Computed values

SCAN run on Al3GaSb2As2 (Cmm2), +3.6% biaxial strain in the (001) plane, other dimensions held finished: hole mass (harmonic mean over directions) = 0.117 m_e
PBE+U run on Mg4MnNi3O8 (R-3m) finished: volume = 9.7 Å³ per atom
MACE-MPA-0 (machine-learned potential) run on Al2AsSb (Cm), Cm order with 50% unlike pairs finished: bulk modulus = 61 GPa
MACE-MPA-0 (machine-learned potential) run on tetragonal NbVCSi (P4/mmm, tetragonal) finished: formation energy = -0.05 eV per atom
DFT-PBE run on monoclinic HfWO4 (Pc, monoclinic) finished: volume = 11.0 Å³ per atom
rVV10 run on monoclinic SnPbGe2Se4 (Pm, monoclinic) finished: lattice constant a = 4.524 Å, lattice constant b = 4.149 Å, lattice constant c = 11.67 Å, density = 5.968 g/cm³, mean distance to the nearest neighbour = 2.734 Å, β of the conventional cell = 90.43 °
PET-OMat-S (machine-learned potential) run on BiSbSe3, 2D sheet, +1% biaxial strain in its plane finished: energy relative to the unstrained cell = 1.358 meV/atom, mean in-plane stress, positive in tension = 0.724 N/m
GW (G0W0 from PBE) run on rutile GeO2 (P42/mnm), +2% biaxial strain in the (100) plane finished: computed smallest direct gap = 2.566 eV [experiment: unstrained GeO2 (rutile, P42/mnm): band gap 4.68 eV]
DFT-PBE run on K3W4O12 (Im-3m) finished: density of states within about 0.4 eV of the Fermi level = 0.184 states/eV per atom
WC run on cubic NbN (Fm-3m, cubic), at 10 GPa finished: density of states within about 0.2 eV of the Fermi level = 0.433 states/eV per atom, mean Fermi velocity = 8.986 10⁵ m/s
DFT-PBE run on monoclinic Pt5Ni3Ge2Si6 (Pm, monoclinic), +2.4% uniaxial strain along [100], other dimensions held finished: mean distance to the nearest neighbour = 2.398 Å, shortest distance from Pt to its first shell of neighbours = 2.405 Å, longest distance from Pt to its first shell of neighbours = 3.050 Å
DFT-PBEsol run on Y4BiAsO4 (C2/m) finished: formation energy = -2.79 eV per atom
SevenNet-0 (machine-learned potential) run on NaYZr2O6 (Amm2) finished: formation energy = -3.06 eV per atom
AM05 run on tetragonal ordered HgS0.5Te0.5 (P4/mmm, tetragonal), at 3 GPa finished: volume = 23.2 Å³ per atom
DFT-PBE run on hexagonal ordered Hf0.5Ti0.5N (P-6m2, hexagonal) (remark: without LO-TO splitting) finished: highest zone-center phonon frequency = 664 cm⁻¹
DFT-PBE run on MoTe2, 2D sheet finished: ionization potential = 4.83 eV